Q: What does DFT-r2SCAN give for N at a vacancy of Pd near Pd on Al's site in Pd2Al3 [P-3m1, #164] (single substitution at one Al site, Wyckoff 2d) (remark: not checked against measurements)?
A: The formation energy relative to that of interstitial N next to a vacancy of Al, vacancy on the 2d Al site, in a hole beside the vacant site is -0.69 eV.